Compound; System; Functional; Remark; Initial-state part of the O 1s shift (relative to the substrate's own line) [eV]
hydroxylated hexagonal La2O3(0001), with 10.0 OH per nm²; "surface O atom (bonded to H and 2 La, and to Zr of the adsorbate; level with the adsorbate-free surface's top heavy atom) beside the adsorbed product of the step O-Zr(NMe2)3* + H2O → O-Zr(NMe2)2(OH)* + HNMe2 (earlier: Zr(NMe2)4 binds at O-H and loses NMe2 as HNMe2), coverage 0.83 per nm²"; r²SCAN ΔSCF on r²SCAN+rVV10 geometries; "its lab check passed, but had no case like this; one of several forms of this termination; the surface is metastable, as it has a lower form; the substrate's O line converged slowly; the product may have lower forms"; 1.31
α-cristobalite SiO2 (101) with silanol number αOH = 4.9 nm⁻² (single silanols); "O atom (in C13H17O4Zr; bonded to C and O; accepting an H bond from O; one of 2 alike) of the adsorbed product of the step O-Zr(MeCp)2(OMe)* + O3 → O-Zr(MeCp)(OMe)(MeCpO3)* (earlier: Zr(MeCp)2Me(OMe) binds at O-H and loses Me as CH4), 0.61 nm⁻² coverage"; r²SCAN ΔSCF on r²SCAN+rVV10 geometries; "its lab check passed, but had no case like this; the product may have lower forms"; 2.24